With LAK on r²SCAN geometries, we obtain for a Ga atom (bonded to 4 O; to 5 O without the defect; 2.27 Å from the defect) at an O vacancy with one H 3.4 Å away (charge -1; as H on metal; the missing O was bonded to 2 Ga and 2 Zn; the metals nearest to the vacant site are Zn at 1.3 Å, Zn at 1.6 Å, Ga at 2.3 Å, In at 2.8 Å and Ga at 3.2 Å) in amorphous InGaZnO4 (cooled at 3 K/ps) (remark: such values missed their lab check; a learned potential made the glass; it may ionize in a larger cell; metals trap two of the electrons, and in HSE06 such forms are almost never as stable as charge +1) a quadrupole coupling C_Q of ⁷¹Ga of 19.8 MHz. Calculations on a Ga atom (neighbours O at 1.83, 1.85 and 1.94 Å; H at 1.58 Å; nearest metal Ga at 2.95 Å; 1.58 Å from the defect) at interstitial H (charge -1; as H on metal; nearest metals Ga at 1.6 Å, Zn at 2.1 Å, Zn at 2.8 Å, Ga at 2.9 Å and Zn at 3.5 Å) in a-GaZnO (Ga:Zn = 2:1) with HSE06 on r²SCAN geometries (remark: such values missed their lab check; a learned potential made the glass; usually not the lowest form at this charge; includes a lasting rearrangement of the glass; the sign means little, as η is near 1) yield a quadrupole coupling C_Q of ⁷¹Ga of 15.6 MHz and a field-gradient asymmetry η of 0.99. Calculations on a Ga atom (bonded to 4 O at 1.80 to 1.89 Å) in amorphous InGaZnO_x (In/Ga/Zn molar ratio 3/2/1) (defect-free, quenched sample 6) with HSE06 on r²SCAN geometries (remark: such values missed their lab check; a learned potential made the glass) yield a quadrupole coupling C_Q of ⁷¹Ga of 21.7 MHz. Calculations on a Ga atom (bonded to 4 O at 1.82 to 1.86 Å) (the lower in coupling of 2 such) in amorphous Ga2O3 (defect-free, quenched sample 8) with HSE06 on r²SCAN geometries (remark: such values missed their lab check; a learned potential made the glass) yield a quadrupole coupling C_Q of ⁷¹Ga of -14.4 MHz.